Calculated properties

- C₁₃H₁₂N₄O₂S₂ (P-1, triclinic): r2SCAN with spin–orbit coupling valence-band spin splitting 0.00 meV, spin-splitting parameter α of the valence band 0.00 eV Å, spin-splitting energy ΔE (CB) 0.00 meV, spin-splitting coefficient α for conduction electrons 0.00 eV Å
- Br1 F2 Fr3 (Immm, orthorhombic): r2SCAN with spin–orbit coupling valence-band spin splitting 0.00 meV, spin-splitting parameter α of the valence band 0.00 eV Å, spin-splitting energy ΔE (CB) 0.00 meV, spin-splitting coefficient α for conduction electrons 0.00 eV Å
- Cs1 Sc1 Se4 (P4/nbm, tetragonal): r2SCAN with spin–orbit coupling valence-band spin splitting 0.00 meV, spin-splitting parameter α of the valence band 0.00 eV Å, spin-splitting energy ΔE (CB) 0.00 meV, spin-splitting coefficient α for conduction electrons 0.00 eV Å
- Ba2 Hf7 O16 (R-3, rhombohedral): r2SCAN with spin–orbit coupling valence-band spin splitting 0.00 meV, spin-splitting parameter α of the valence band 0.00 eV Å, spin-splitting energy ΔE (CB) 0.00 meV, spin-splitting coefficient α for conduction electrons 0.00 eV Å
- Cu1 Lu1 Sr1 Te3 (Cmcm, orthorhombic): r2SCAN with spin–orbit coupling valence-band spin splitting 0.00 meV, spin-splitting parameter α of the valence band 0.00 eV Å, spin-splitting energy ΔE (CB) 0.00 meV, spin-splitting coefficient α for conduction electrons 0.00 eV Å
- ordered In₀.₅Ga₁.₅O₃ (P-1, triclinic): r2SCAN with spin–orbit coupling valence-band spin splitting 0.00 meV, spin-splitting parameter α of the valence band 0.00 eV Å, spin-splitting energy ΔE (CB) 0.00 meV, spin-splitting coefficient α for conduction electrons 0.00 eV Å
- AgAuS2 (P21/c): r2SCAN with spin–orbit coupling valence-band spin splitting 0.00 meV, spin-splitting parameter α of the valence band 0.00 eV Å, spin-splitting energy ΔE (CB) 0.00 meV, spin-splitting coefficient α for conduction electrons 0.00 eV Å
- Ca1 Cl6 Li2 Mg1 (R3, rhombohedral): r2SCAN with spin–orbit coupling valence-band spin splitting 0.00 meV, spin-splitting energy ΔE (CB) 0.00 meV
- MgAu2F8 (P21/c): r2SCAN with spin–orbit coupling valence-band spin splitting 0.00 meV, spin-splitting parameter α of the valence band 0.00 eV Å, spin-splitting energy ΔE (CB) 0.00 meV, spin-splitting coefficient α for conduction electrons 0.00 eV Å
- C18H18N4O4 (P-1): r2SCAN with spin–orbit coupling valence-band spin splitting 0.00 meV, spin-splitting parameter α of the valence band 0.00 eV Å, spin-splitting energy ΔE (CB) 0.00 meV, spin-splitting coefficient α for conduction electrons 0.00 eV Å
- Hf1 Na1 Rb1 S3 (C2/c, monoclinic): r2SCAN with spin–orbit coupling valence-band spin splitting 0.00 meV, spin-splitting parameter α of the valence band 0.00 eV Å, spin-splitting energy ΔE (CB) 0.00 meV, spin-splitting coefficient α for conduction electrons 0.00 eV Å
- At1 Cs1 (Pm-3m, cubic): r2SCAN with spin–orbit coupling valence-band spin splitting 0.00 meV, spin-splitting parameter α of the valence band 0.00 eV Å, spin-splitting energy ΔE (CB) 0.00 meV, spin-splitting coefficient α for conduction electrons 0.00 eV Å
- Y(CN2)F (Cmcm): r2SCAN with spin–orbit coupling valence-band spin splitting 0.00 meV, spin-splitting parameter α of the valence band 0.00 eV Å, spin-splitting energy ΔE (CB) 0.00 meV, spin-splitting coefficient α for conduction electrons 0.00 eV Å
- Bi2 Li4 Ra1 (R-3m, rhombohedral): r2SCAN with spin–orbit coupling valence-band spin splitting 0.00 meV, spin-splitting parameter α of the valence band 0.00 eV Å, spin-splitting energy ΔE (CB) 0.00 meV, spin-splitting coefficient α for conduction electrons 0.00 eV Å
- F4 Ti1 (P2₁/c, monoclinic): r2SCAN with spin–orbit coupling valence-band spin splitting 0.00 meV, spin-splitting parameter α of the valence band 0.00 eV Å, spin-splitting energy ΔE (CB) 0.00 meV, spin-splitting coefficient α for conduction electrons 0.00 eV Å
- F8 Os1 Rb2 (Imm2, orthorhombic): r2SCAN with spin–orbit coupling valence-band spin splitting 4 meV, spin-splitting energy ΔE (CB) 13 meV, spin-splitting coefficient α for conduction electrons 0.08 eV Å
- C₁₀H₈BrNO₂ (P-1, triclinic): r2SCAN with spin–orbit coupling valence-band spin splitting 0.00 meV, spin-splitting parameter α of the valence band 0.00 eV Å, spin-splitting energy ΔE (CB) 0.00 meV, spin-splitting coefficient α for conduction electrons 0.00 eV Å
- CeHf7O16 (P-1): r2SCAN with spin–orbit coupling valence-band spin splitting 0.00 meV, spin-splitting parameter α of the valence band 0.00 eV Å, spin-splitting energy ΔE (CB) 0.00 meV, spin-splitting coefficient α for conduction electrons 0.00 eV Å
- Li2 O4 Te1 (P4₁22, tetragonal): r2SCAN with spin–orbit coupling valence-band spin splitting 2 meV, spin-splitting energy ΔE (CB) 0.00 meV
- vacancy-ordered double perovskite Tl2ZrCl6 (Fm-3m): r2SCAN with spin–orbit coupling valence-band spin splitting 0.00 meV, spin-splitting parameter α of the valence band 0.00 eV Å, CB split-off energy 0.005 eV, spin-splitting energy ΔE (CB) 0.00 meV, spin-splitting coefficient α for conduction electrons 0.00 eV Å
- ordered Cs₁.₅Rb₀.₅CuAs (Pm, monoclinic): r2SCAN with spin–orbit coupling valence-band spin splitting 0.00 meV, spin-splitting parameter α of the valence band 0.05 eV Å, spin-splitting energy ΔE (CB) 0.00 meV
- Ag1 F6 Ge1 Rb1 (P312, trigonal): r2SCAN with spin–orbit coupling valence-band spin splitting 1 meV, spin-splitting energy ΔE (CB) 0.00 meV
- C13H18O3 (P21): r2SCAN with spin–orbit coupling valence-band spin splitting 0.00 meV, spin-splitting energy ΔE (CB) 0.00 meV
- Hf1 O3 Sr1 (Cmcm, orthorhombic): r2SCAN with spin–orbit coupling valence-band spin splitting 0.00 meV, spin-splitting parameter α of the valence band 0.00 eV Å, CB split-off energy 0.26 eV, spin-splitting energy ΔE (CB) 0.00 meV, spin-splitting coefficient α for conduction electrons 0.00 eV Å